Simulation summary

We ran r2SCAN+rVV10 on Sr<sub>10</sub>Bi<sub>4</sub>O<sub>3</sub> in I4/mmm and found that its E<sub>form</sub> is -1.71 eV atom⁻¹.
When InP (indium monophosphide) is calculated with derived from AMSET without the carriers' screening of phonons (r2SCAN's bands fitted to HSE06's, with spin-orbit coupling), and from the phonons' Boltzmann equation (r2SCAN), the peak p-type ZT at 600 K with the lattice thermal conductivity scaled from 300 K is 0.077.
We ran r2SCAN+rVV10 on Cu3InTe4 in P-4m2 and found that its calculated band-gap energy is 0.00 eV.
We ran r²SCAN on chalcopyrite BeSnAs<sub>2</sub> and found that its B<sub>0</sub> is 68 GPa.
When Bi<sub>6</sub>NbO<sub>12</sub> in R-3 is calculated with r2SCAN, from the optical spectrum, the intraband plasma frequency is 1.48 eV.
We ran Boltzmann equation in r2SCAN+rVV10 on LiBa<sub>2</sub>AlGe<sub>2</sub> in Ibam and found that its wave-like tunneling fraction of the lattice thermal conductivity at 300 K from the Boltzmann transport equation with r2SCAN is 3.00 % and its average relative linewidth ⟨Γ/ω⟩ at 300 K from the r2SCAN phonon Boltzmann equation is 2.10 %.
We ran r²SCAN on FeCo<sub>4</sub>Ni<sub>7</sub> in P-1 and found that its largest local moment is 3.06 μ_B, its J<sub>s</sub> is 1.39 T, its absolute value of the spin polarization at E<sub>F</sub> is 66 % and its ferromagnetic stabilization energy relative to the lowest competing magnetic order is 78 meV per magnetic atom.
When LaMgAl<sub>3</sub> in I-4m2 is calculated with r²SCAN, the cell volume per atom is 22.4 Å³/atom.